amorphous In-Ga-O with In:Ga = 2:1, Ga atom (neighbours O at 1.80, 1.86, 1.88 and 1.89 Å; nearest metal In at 2.98 Å; 2.52 Å from the defect) at an O vacancy (charge +2; the missing O was bonded to 3 Ga; nearest metals Ga at 2.2 Å, Ga at 2.5 Å, Ga at 2.6 Å, Ga at 2.8 Å and Ga at 3.1 Å) by HSE06 ΔSCF on r2SCAN geometries (remark: not checked against measurements; a learned potential made the glass; the structure isn't a minimum in HSE06; without the cell's charged background, about 0.2 eV higher per unit of positive charge) -> gallium 2p core-level binding energy minus its mean value in the film without defects 0.56 eV
bare (0001) face of Ru, one impact of a neutral 5 eV Cl atom, normal impact, in-plane distance from the aim point 0.77 Å for outermost-layer Ru and 1.30 Å for Ru at depth 2.0 Å, sample at 0 K, depths referenced to the topmost host atom, negative outward by r2SCAN molecular dynamics (remark: one trajectory, not a mean) -> projectile depth after 61 fs -1.90 angstrom, projectile depth after 73.5 fs -2.29 angstrom, projectile depth after 131.1 fs -3.16 angstrom, projectile depth after 190.3 fs -2.40 angstrom, projectile depth after 238.2 fs -1.74 angstrom, projectile depth after 369 fs -2.71 angstrom
wurtzite Al0.67Sc0.33N(0001) sandwiched between short-circuited Ru(0001) electrodes, 8 cation planes thick, ordered alloy with zigzag chains of the rarer cation, hcp Ru strained to fit the film, abrupt single-domain model, with 1/3 N removed for each outermost cation at its top interface, polarized toward the top interface, planes counted from the interface that the polarization points away from by r2SCAN+rVV10 (remark: not checked against measurements) -> layer-resolved density of states at E_F for cation layer 1 0.029 per eV per cation, layer-resolved density of states at E_F for cation layer 2 0.0031 per eV per cation, layer-resolved density of states at E_F for cation layer 3 0.00044 per eV per cation, layer-resolved density of states at E_F for cation layer 4 0.00011 per eV per cation, layer-resolved density of states at E_F for cation layer 5 0.00047 per eV per cation, layer-resolved density of states at E_F for cation layer 6 0.0021 per eV per cation
the first intermediate in the aqueous oxidation of the Ge-Ge bond of GeH2(OH)-GeH3 (a cluster model of germanium) by H2O2 with HCl, 3 further explicit waters, etchant at 1 mol/L, its parts already together, multistep oxidation; at this point: adduct by B3LYP-D4/C-PCM -> distance between the central Ge and the leaving Ge 2.431 angstrom
tetragonal rutile SnO2, substitutional vanadium impurity at the tin site, ground-state structure at each charge state q by r2SCAN (remark: not checked against measurements) -> V_rel (q = +1, E_F = VBM) -8.5 Å3, relaxation volume in charge state +1 with the Fermi level at the conduction band minimum 0.1 Å3, dE_f/dε_∥ ((001) biaxial strain, tension positive, charge state +1, E_F = E_VBM) 96 meV/%, formation energy strain slope, uniaxial tension ∥ [100], q = +1, E_F − E_VBM = 0 19 meV/%
amorphous In-Ga-Zn-O (In:Ga:Zn = 1:4:1), Zn atom (bonded to 4 O; 3.83 Å from the defect) at an O vacancy (charge 0; the missing O was bonded to 3 Ga and 1 Zn; nearest metals Ga at 1.4 Å, Ga at 1.8 Å, Ga at 2.4 Å, Zn at 2.5 Å and Ga at 3.7 Å) by HSE06 on r2SCAN geometries (remark: such values missed their lab check; a learned potential made the glass) -> C_Q (e²qQ/h) of ⁶⁷Zn -30.8 MHz
gas-phase GeH4 activation by CuCl through oxidative addition to yield CuH(GeH3)Cl by PBE0-D3(BJ)//ωB97X-D3(BJ) (remark: the same calculation in ωB97M-V missed its lab check on activation energies) -> activation enthalpy at 298 K relative to the separated reactants on the triplet surface 221.2 kJ mol⁻¹
interstitial O near the Al2O3/GaN(0001) interface, 3.8 Å into a-Al2O3 from interface 1, Ga-face GaN(0001)/a-Al2O3, bonded to 2 Al + 1 O for q = 0, to 3 Al for q = -2 by HSE06 (remark: one site in one model; a metastable level; this method missed its lab check) -> thermodynamic charge-state transition energy (-1/-2) measured from the valence band top of amorphous Al2O3 1.52 eV, E_CBM(a-Al2O3) − ε(-1/-2) 3.92 eV
amorphous Ga-Zn-O with Ga:Zn = 2:1, O atom (bonded to 1 Ga and 2 Zn at 1.84 to 1.93 Å), pristine structure from quench run 8 by HSE06 on r2SCAN geometries (remark: such values missed their lab check; a learned potential made the glass) -> C_Q(¹⁷O) 5.16 MHz
gas-phase oxidative addition Rh(C2H4)(acac) + H2S → RhH(C2H4)(acac)(SH), acac: acetylacetonate by ωB97X-D3(BJ) -> r(S···H) in the product (cleaved bond) 2.68 angstrom, MBO of the broken S–H bond in the product 0.04, length of the new rhodium–sulfur bond in the reaction product 2.26 angstrom, Mayer bond order of the new Rh-S bond in the product 1.06, length of the new rhodium–hydrogen bond in the reaction product 1.49 angstrom, Mayer bond order of the new Rh-H bond in the product 0.92
zinc-blende InP (F-43m), Mg on In's site next to Se on P's site, charge 0, atom: In with 3 P at 2.54 Å and 1 Se at 2.70 Å, 2.7 Å from the defect by HSE06 ΔSCF on r2SCAN geometries (remark: such values missed their lab check, which had only other elements; one k-point can split like atoms by about 0.3 eV) -> In 3d core-level shift relative to the perfect crystal 0.32 eV
layered hexagonal (held flat) GaN with Be on 4.17% of the cation sites and Sn on 4.17% of the cation sites, stress-free, one quasi-random Ga44Be2Sn2N48 cell by r2SCAN (remark: not checked against measurements) -> lattice parameter a 3.292 angstrom, c-axis lattice parameter 4.807 angstrom
Si(110), with one H on each top Si atom, etch step (*Si)Si(OH)3 + H2O(g) + NH3(g) → *SiH + NH3(g) + Si(OH)4(g) (H2O breaking the last Si-Si back bond, with NH3 as the proton's relay; once the site has reacted with 2 H2O), 1.25 nm² cell by r2SCAN+rVV10 (remark: not checked against measurements) -> combined adsorption energy E_ads of both molecules in the pre-reaction complex (negative if favourable) -1.08 eV
the gas-phase dissociation PCl2(NiPr2) → PCl2 + NiPr2 by PBE0-D3(BJ)//ωB97X-D3(BJ) (remark: not checked against measurements) -> bond dissociation energy D_0 2.95 eV
4H-SiC, B_Si-Sc_Si pair, 4H polytype, charge -1, spin 1/2, on the hexagonal site of Si and the quasi-cubic site of Si, about Cs symmetry, nucleus: Sc with 5 C at 2.09 to 2.81 Å, part of the defect, 2.15 Å from the atom with the most spin by r2SCAN on HSE06 geometries -> atomic spin population (Voronoi partitioning) 0.111 electrons
amorphous In-Ga-Zn-O (In:Ga:Zn = 3:2:1), O atom (bonded to 1 In and 2 Ga; 3.49 Å from the defect) at an O vacancy holding one H (charge +1; as H on metal; the missing O was bonded to 1 In, 1 Ga and 1 Zn; nearest metals Ga at 1.8 Å, In at 2.1 Å, Zn at 2.3 Å, Ga at 3.1 Å and In at 3.7 Å) by LAK on r2SCAN geometries (remark: such values missed their lab check; a learned potential made the glass) -> C_Q(¹⁷O) 3.33 MHz